DFT results

1. Yb2(C2O4)(HPO3)2·4H2O (P-1): DFT-r2SCAN elastic constant (C45) -4.9 GPa, elastic constant (C46) 0.4 GPa, elastic constant (C56) 1.8 GPa